MACE-MPA-0 (machine-learned potential) run on V3MnGa2C2 (P3m1), neutral manganese vacancy defect, 32-atom cell, chemical potentials of the pure elements finished: energy of formation = 2.02 eV